{"compound": "W(110) with one threefold-site O atom per two top-layer W atoms (2×1 periodicity)", "system": "surface W atom (bonded to 2 O and 10 W, and to Cl of the adsorbate; 1.1 Å below the adsorbate-free surface's top heavy atom) beside reacted HfCl4 (split into Cl3Hf (on O and W) and Cl (on W)), θ = 0.88 nm⁻²", "method": "r²SCAN+rVV10", "remark": "other products may be lower", "shortest bond length W-O [Å]": 2.04, "longest bond length W-O [Å]": 2.18, "shortest bond length W-W [Å]": 2.70, "longest bond length W-W [Å]": 3.19, "bond length W-Cl (to the adsorbate) [Å]": 2.57}